Simulation summary

Mg2RuH4 (Cmcm), Sr(Mg) center, 1 in 16
functional: r2SCAN
energy of substitution: 0.24 eV

K2SO3 (P-3m1), N substituting for O, 1 in 18
functional: PBEsol
energy of substitution: 4.40 eV

CaCuO2 (P4/mmm), N substituting for O, 1 in 16
functional: optPBE-vdW
remark: doubtful: it includes the strain energy of another functional's geometry
energy of substitution: 4.58 eV

A15 V3Pt (Pm-3n), Co(Pt) center, 1 in 8
functional: r2SCAN
energy of substitution: 1.33 eV

Mg6ZnIn2 (P-62m), Cd(Mg) center (12-fold site), 1 in 18
functional: SevenNet-0 (machine-learned potential)
energy of substitution: 0.05 eV

L12 PtNi3 (Pm-3m), Al substituting for Ni, 1 in 24
functional: PET-OMat-S (machine-learned potential)
energy of substitution: -1.86 eV

CuAlSTe (I212121), Si substituting for Al, 1 in 8
functional: LDA
remark: doubtful: it includes the strain energy of another functional's geometry
energy of substitution: 2.25 eV

tetragonal PbTiO3 (P4mm), Hf(Pb) center, 1 in 8
functional: WC
remark: doubtful: it includes the strain energy of another functional's geometry
energy of substitution: -2.80 eV